DFT results

short-circuited TiN(111)/Hf0.5Zr0.5O2(001)/TiN(111) capacitor with a polar Pca2_1 film and Ti-terminated electrodes, 8 cation planes thick, ordered alloy, rock-salt TiN strained to fit the film, abrupt single-domain model, polarization counted from cubic fluorite, polarized from bottom to top, with one added O atom between cation planes 6 and 7 from the bottom, one per 79 Å², neutral cell, planes counted from the interface that the polarization points away from by r²SCAN+rVV10 (remark: not checked against measurements; the film became distorted at an interface) -> average cation Bader charge in cation layer 1 2.19 e, average cation Bader charge in cation layer 2 2.67 e, average cation Bader charge in cation layer 3 2.67 e, average cation Bader charge in cation layer 4 2.67 e, average cation Bader charge in cation layer 5 2.67 e, average cation Bader charge in cation layer 6 2.66 e
aluminum nitride, complex formed by substitutional S on the N site and substitutional S on the N site, charge state -1, total spin 1/2, point group approx. Cs by DFT-HSE06 -> total aluminum spin population 0.65 electrons, total nitrogen spin population 0.35 electrons, total sulfur spin population 0.00 electrons
Li and Ta co-doped wurtzite GaN (16.7% and 16.7% of cation sites, respectively), zero external stress, single Ga32Li8Ta8N48 SQS cell, concerted ferroelectric switching via layered hexagonal geometry by HSE06 on r²SCAN+rVV10 geometries (remark: not checked against measurements) -> activation barrier for ferroelectric switching 176.8 meV per formula unit
Cu(cyclo[CH2CH2CHCHCH2CHCHCH]) adsorbed on Al/Cu-terminated θ-CuAl2(101) by rev-vdW-DF2 (remark: this method missed its lab check) -> formation energy with Cu(s), CH4(g) and H2(g) as reference states 7.79 eV
the reaction HCOOH* → CHOH* + O* on Ir(111) precovered with 7.8 Cl per nm², 1.03 nm² cell by rev-vdW-DF2 (remark: this method missed its lab check on clean surfaces' barriers; the layer rearranges into a higher form than its reference, and a lower one may exist; the search may have missed a lower arrangement of the layer) -> transition-state energy relative to the adsorbed reactant 1.61 eV, E_TS − E(separately adsorbed products) 0.80 eV, apparent activation barrier, referenced to the gas-phase reactant 1.32 eV
a-InGaZnO (In:Ga:Zn = 1:4:1), Ga atom (bonded to 4 O; 2.93 Å from the defect) at interstitial H (charge -1; as H on metal; nearest metals Zn at 1.7 Å, In at 1.8 Å, Ga at 2.8 Å, Ga at 2.9 Å and Ga at 3.4 Å) by DFT-r2SCAN (remark: such values missed their lab check; a learned potential made the glass; usually not the lowest form at this charge; the sign means little, as η is near 1) -> C_Q(⁷¹Ga) 17.3 MHz, asymmetry η_Q of the quadrupole coupling tensor 0.97
bilayer of GaSe-type Ga2SSe (Se-Ga-Ga-S from the bottom) on GaS in AbbA AccA stacking, registry given bottom first, anions in caps, strained to a shared lattice constant a by rev-vdW-DF2 (remark: not checked against measurements) -> ΔV (top vacuum − bottom vacuum) -268.8 mV
regular O atom (as a self-trapping site) near the interface of amorphous Al2O3 on amorphous InGa3Zn2O8, d = 1.9 Å from interface 2 into a-Al2O3, local coordination 2 × Al by DFT-HSE06 (remark: one site in one model; this method missed its lab check) -> effective correlation energy U_eff at charge state +1 0.10 eV
pristine GaN(10-10), C atom (in CH3Al; bonded to 3 H and Al) of reacted AlMe3 (split into CH3Al (on Ga and N) and 2 × CH3 (on Ga)), adsorbate coverage of 1.01 per nm² by HSE06 ΔSCF on r²SCAN+rVV10 geometries (remark: not checked against measurements; other products may be lower) -> C 1s core-level shift (CLS) referenced to C coordinated by 3 H and Al in the free AlMe3 molecule -0.26 eV
3C-SiC:Tl (F-43m, 1.56% of Si sites, [Tl] = 7.6×10²⁰ cm⁻³), periodic impurity array (q = 0), undoped r2SCAN latt. params., site sym. -43m by DFT-r2SCAN (remark: not checked against measurements) -> interatomic distance from Tl averaged over its first nearest neighbors (1NN) 2.164 Å, Tl displacement from the substitutional site 0.00 Å, total magnetic moment per dopant 0.98 Bohr magnetons, average first-nearest-neighbor (1NN) distance at the host site prior to substitution 1.887 Å
polar orthorhombic (Pca21) HfO2 with Gd on 12.5% of the cation sites and F on 6.25% of the anion sites, stress-free, one quasi-random Hf28Gd4O60F4 cell, lowest unconstrained path found for polarization reversal in 32 formula units by r²SCAN+rVV10 (remark: 4f levels left out) -> V_TS per cation 33.99 Å³, calculated E_gap (at the transition state) 4.83 eV
insertion RuF5(g) + SiCl2(g) → Ru(SiCl2F)F4(g) by ωB97X-D3(BJ) (remark: a species has a lower, rearranged form) -> 298 K reaction entropy at 1 bar -158.5 J/(mol K), ΣZPE(products) − ΣZPE(reactants) 6.5 kJ/mol
amorphous In-Ga-Zn oxide (In:Ga:Zn = 2:1:3), In atom (with a share of the trapped electrons; neighbours O at 2.10, 2.16, 2.18 and 2.20 Å; nearest metal Zn at 3.10 Å; 1.94 Å from the defect) at an O vacancy (charge 0; the missing O was bonded to 3 In and 1 Zn; nearest metals Zn at 1.9 Å, In at 1.9 Å, In at 2.1 Å, In at 2.3 Å and Ga at 3.3 Å) by DFT-r2SCAN (remark: a learned potential made the glass) -> Δn_s in the atomic sphere relative to the same atom without the defect 0.06
otherwise H-saturated 4H-SiC(000-1), reaction B(CH3)3(g) → B(CH3)2* + CH3* (dissociative adsorption) at two neighbouring top atoms (bare C and bare C), 0.98 nm² simulation cell by r²SCAN+rVV10 -> d_B-C (new bond, final state) 1.58 Å, bond distance of the new C-C bond in the product state 1.54 Å
polar orthorhombic (Pca21) Hf0.75Zr0.25O2 with Ti on 6.25% of the cation sites, stress-free, one quasi-random Hf23Zr7Ti2O64 cell, single domain, axis 1 the long one and 3 along the polarization as counted from fluorite by DFT (LDA) (remark: not checked against measurements) -> elastic tensor component C44 92 GPa, elastic tensor component C55 96 GPa, elastic tensor component C66 139 GPa
amorphous In-Ga-O with In:Ga = 3:1, O atom (bonded to 1 In and 3 Ga at 1.89 to 2.16 Å), melt-quench model no. 5, without defects by DFT-r2SCAN (remark: such values missed their lab check; a learned potential made the glass) -> ¹⁷O quadrupole coupling constant (C_Q) 2.38 MHz, asymmetry η_Q of the quadrupole coupling tensor 0.59